Calculated properties

## MnO2 in P42nm, N substituting for O, substituted fraction x = 1/24
DFT (r2SCAN) results
remark: doubtful: it includes the strain energy of another functional's geometry
ΔE_sub: 3.8 eV

## KBiO3 in R-3
DFT (PBE) results
CBM effective mass: 0.49 mₑ